Crystal; Space group; System; Functional; Work function [eV]
Ni2Ir; Immm; (101) surface; r2SCAN+rVV10; 5.31
orthorhombic ZrVW; Imma; (011) face; r2SCAN; 2.93
monoclinic CuSbTe; C2/m; (101) face; r2SCAN+rVV10; 4.78
hexagonal BaPt; P6_3/mmc; (10-12) face; r2SCAN; 2.41
tetragonal HfWRe; I4mm; (110) face; r2SCAN; 4.44
orthorhombic BaAuIn2; Cmcm; (010) face; r2SCAN; 2.10
anticotunnite dimagnesium silicide; -; (112) face; r2SCAN; 3.79
orthorhombic Hf3HgN; Cmcm; (010) face; r2SCAN; 4.57
orthorhombic Ca3PdP2; Pnma; (101) face; r2SCAN; 2.58
rhombohedral Mo7Cr; R-3m; (0001) face; r2SCAN; 3.95
tetragonal ScAg4; I4/m; (121) face; r2SCAN; 4.21
tetragonal Sc3MgAg4; P4/mmm; (110) face; r2SCAN; 3.75
rhombohedral Fe4Ni; R-3m; (12-35) face; r2SCAN; 4.18
orthorhombic Sc3Ag4Al4; Immm; (100) face; r2SCAN; 4.00
cubic NbMo; Pm-3m; (210) face; r2SCAN; 3.96
Sc3AgGa2; P-3m1; (10-10) surface; r2SCAN; 3.55